First-principles data

Compound & Space group & System & Method & Calculated Eg [eV] \\
\hline
Si2CGe & Pmc21 & -1.5% biaxial strain in the (100) plane, other dimensions held & DFT-r2SCAN & 0.00 \\
ordered Hf0.75Zr0.25S1.25Te0.75 & P3m1 & - & MGGAC & 0.00 \\
cubic perovskite SrNbO3 & Pm-3m & at 5 GPa & DFT-HSE06 & 0.00 \\
Mo4WAl & C2/m & -1% biaxial strain in the (001) plane & HSEsol+SOC & 0.00 \\
Bi3SbO2S4 & Cm & - & sX-LDA & 1.67 \\
Co2Ag3Ni3 & Amm2 & - & DFT-HSE06 & 0.00 \\
C52H46O4 & P-1 & at 4 GPa & HSE06+D3(BJ) & 2.43 \\
ordered Ga0.2Al0.8P0.2Sb0.8 & R3m & - & LAK & 0.72 \\
Pb3Zn5S6Te2 & P3m1 & on the lattice of Cd3Zn5S6Te2 & DFT-HSE06 & 1.24 \\
HfPt2S2Se4 & P3m1 & -2.4% biaxial strain in the (0001) plane & sX-LDA & 0.57 \\
ordered Ga1.5Al1.5N2P & P3m1 & -3% uniaxial strain along [11-20] & DFT-HSE06 & 0.00 \\
Ni5PdSi3 & Amm2 & - & DFT-HSE06 & 0.00 \\
ordered Mg0.5Cd0.5S0.75Se0.25 & C2 & - & DFT-PBEsol & 1.70 \\
Ga2Al3AsSb4 & Cm & -2% uniaxial strain along [010] & DFT-PBEsol & 0.36 \\
Sr4SeTe3 & Cmmm & - & DFT-HSE06 & 2.49 \\
orthorhombic perovskite ScVO3 & - & +1% uniaxial strain along [010], other dimensions held & DFT-HSE06 & 2.41 \\
Ta3Ru3GeSi2 & P-62m & on the lattice of Hf3Ru3GeSi2 & r2SCAN+SOC & 0.00 \\
ordered GeS0.5Se0.5Te & P2 & on the lattice of Sn2SSeTe2 & DFT-r2SCAN & 0.72 \\
MoAlF6 & Fm-3m & - & DFT-HSE06 & 4.48 \\
Sc6In2N & Fm-3m & - & HSE12 & 0.00 \\
carbon dioxide & P4_2/mnm & at 1.5 GPa & rev-vdW-DF2 & 6.41 \\
AgSbAs & P213 & at 1 GPa & DFT-HSE06 & 0.00 \\
LaAg2BiO2Se2 & P4mm & - & DFT-HSE06 & 1.14 \\
CrAg3S4 & P-43m & - & DFT-r2SCAN & 0.00 \\